DFT results

Within PBEsol, Ag1 Co8 Fe1 (P2/c, no. 13) (2 + 2 superlattice) is found to have a net magnetic moment μ of 1.57 μB/atom.
Co8 Mo1 Pt2 W1 (P-4m2, no. 115) (1 + 1 superlattice) was studied in MVS (remark: doubtful), where its net magnetic moment μ equals 1.04 μB/atom.
Within PBEsol, SmInTe2 (R-3m) is found to have a net magnetic moment μ of 1.39 μB/atom.
Fe2 Ni2 Ta1 Zn1 (P-4m2, no. 115) (2 + 2 superlattice) was studied in r²SCAN, where its net magnetic moment μ equals 0.83 μB/atom.
Te2 V1 (P-3m1, no. 164) was studied in LDA, where its net magnetic moment μ equals 0.00 μB/atom.
Within PBEsol, Ca2 Co3 Ni1 Sr2 (Pmm2, no. 25) (1 + 1 superlattice) is found to have a net magnetic moment μ of 0.31 μB/atom.
Within DD-r²SCANH, Br4 Mn1 Rb2 (I4/mmm, no. 139) (remark: not the ground state) is found to have a net magnetic moment μ of 0.71 μB/atom.
Within PBEsol, Al3 Co1 Cu1 Ni1 (Pmmm, no. 47) (1 + 1 superlattice) is found to have a net magnetic moment μ of 0.05 μB/atom.